Computed values

We ran r2SCAN+U shifted to the HSE06 gap on Mg$_{2}$VWO$_{6}$ in P2$_{1}$/c and found that its zero-frequency electronic refractive index is 2.42, its electronic dielectric constant is 5.86, its index of refraction at 589 nm is 2.17, its double refraction at long wavelengths is 0.368, its Δn at 589 nm is 0.359 and its photon energy at which the direct absorption coefficient reaches 1 μm⁻¹ is 1.53 eV.
We ran r2SCAN+U shifted to the HSE06 gap on Li3Mn2Cl7 in Cmc21 and found that its zero-frequency electronic refractive index is 1.76, its electronic dielectric constant is 3.09, its index of refraction at 589 nm is 1.79, its double refraction at long wavelengths is 0.006, its Δn at 589 nm is 0.007 and its Abbe number is 42.
When Fr$_{2}$AgScBr$_{6}$ in Fm-3m is calculated with r2SCAN+rVV10 shifted to the HSE06 gap, the zero-frequency electronic refractive index is 1.92, the electronic dielectric constant is 3.68, the index of refraction at 589 nm is 1.97, the Abbe number is 24, the photon energy at which the direct absorption coefficient reaches 1 μm⁻¹ is 4.31 eV and the theoretical onset energy in excess of the band gap E$_{g}$ is 0.19 eV.
We ran r2SCAN shifted to the HSE06 gap on Ca$_{3}$Si$_{2}$P$_{4}$ in P2$_{1}$/c and found that its zero-frequency electronic refractive index is 2.91, its electronic dielectric constant is 8.49, its index of refraction at 589 nm is 3.40, its double refraction at long wavelengths is 0.140, its Δn at 589 nm is 0.261 and its photon energy at which the direct absorption coefficient reaches 1 μm⁻¹ is 2.17 eV.
We ran r2SCAN+U shifted to the HSE06 gap on Na3Li3Fe2F12 in Ia-3d and found that its zero-frequency electronic refractive index is 1.43, its electronic dielectric constant is 2.04, its index of refraction at 589 nm is 1.44, its Abbe number is 54, its photon energy at which the direct absorption coefficient reaches 1 μm⁻¹ is 5.44 eV and its theoretical onset energy in excess of the band gap E$_{g}$ is 0.02 eV.
We ran r2SCAN+rVV10 shifted to the HSE06 gap on Rb4Hf3S14 in C2/c and found that its zero-frequency electronic refractive index is 2.25, its electronic dielectric constant is 5.06, its index of refraction at 589 nm is 2.38, its double refraction at long wavelengths is 0.173, its Δn at 589 nm is 0.229 and its Abbe number is 10.
When BeTe in R-3m is calculated with r2SCAN+rVV10 shifted to the HSE06 gap, the zero-frequency electronic refractive index is 2.58, the electronic dielectric constant is 6.68, the index of refraction at 589 nm is 2.73, the double refraction at long wavelengths is 0.044, the Δn at 589 nm is 0.058 and the photon energy at which the direct absorption coefficient reaches 1 μm⁻¹ is 3.91 eV. Experiment gives BeTe (F-43m) a refractive index of 2.65 (at 589 nm). Experiment gives BeTe (zinc blende, F-43m) an electronic permittivity of 7 (298 K, infrared reflection).
We ran r2SCAN+U+rVV10 shifted to the HSE06 gap on RbTlMoBr$_{6}$ in P-31c and found that its zero-frequency electronic refractive index is 2.14, its electronic dielectric constant is 4.56, its index of refraction at 589 nm is 2.17, its double refraction at long wavelengths is 0.213, its Δn at 589 nm is 0.071 and its photon energy at which the direct absorption coefficient reaches 1 μm⁻¹ is 1.38 eV.
When K$_{3}$Y$_{2}$RhO$_{6}$ in C2/m is calculated with r2SCAN shifted to the HSE06 gap, the zero-frequency electronic refractive index is 1.93, the electronic dielectric constant is 3.74, the index of refraction at 589 nm is 1.98, the double refraction at long wavelengths is 0.106, the Δn at 589 nm is 0.122 and the Abbe number is 28.
We ran r2SCAN+U shifted to the HSE06 gap on KMo2O2(PO4)(P2O7) in C2/c and found that its zero-frequency electronic refractive index is 1.76, its electronic dielectric constant is 3.09, its index of refraction at 589 nm is 1.79, its double refraction at long wavelengths is 0.103, its Δn at 589 nm is 0.109 and its Abbe number is 30.
We ran r2SCAN+U shifted to the HSE06 gap on Mn(SO4)F in P-1 and found that its zero-frequency electronic refractive index is 1.81, its electronic dielectric constant is 3.29, its index of refraction at 589 nm is 1.90, its double refraction at long wavelengths is 0.161, its Δn at 589 nm is 0.227 and its Abbe number is 10.
We ran r2SCAN+rVV10 shifted to the HSE06 gap on RbLiPuCl$_{5}$ in C2/c and found that its zero-frequency electronic refractive index is 1.61, its electronic dielectric constant is 2.60, its index of refraction at 589 nm is 1.63, its double refraction at long wavelengths is 0.013, its Δn at 589 nm is 0.010 and its Abbe number is 45.
We ran r2SCAN+rVV10 shifted to the HSE06 gap on C$_{8}$H$_{9}$F$_{2}$N$_{3}$O$_{4}$ in P2$_{1}$ and found that its zero-frequency electronic refractive index is 1.67, its electronic dielectric constant is 2.77, its index of refraction at 589 nm is 1.69, its double refraction at long wavelengths is 0.153, its Δn at 589 nm is 0.172 and its Abbe number is 32.
We ran r2SCAN+U shifted to the HSE06 gap on RbKMnF$_{6}$ in F-43m and found that its zero-frequency electronic refractive index is 1.52, its electronic dielectric constant is 2.30, its index of refraction at 589 nm is 1.53, its Abbe number is 45, its photon energy at which the direct absorption coefficient reaches 1 μm⁻¹ is 5.95 eV and its theoretical onset energy in excess of the band gap E$_{g}$ is 0.24 eV.
When LiNbO3-type PbZnO$_{3}$ is calculated with r2SCAN shifted to the HSE06 gap, the zero-frequency electronic refractive index is 2.38, the electronic dielectric constant is 5.66, the index of refraction at 589 nm is 2.75, the double refraction at long wavelengths is 0.109, the Δn at 589 nm is 0.038 and the photon energy at which the direct absorption coefficient reaches 1 μm⁻¹ is 1.94 eV.
When ordered Cs$_{0.5}$Na$_{0.5}$MgBi in P4mm is calculated with r2SCAN+rVV10 shifted to the HSE06 gap, the zero-frequency electronic refractive index is 3.06, the electronic dielectric constant is 9.39, the index of refraction at 589 nm is 3.72, the double refraction at long wavelengths is 0.187, the Δn at 589 nm is 0.033 and the photon energy at which the direct absorption coefficient reaches 1 μm⁻¹ is 0.81 eV.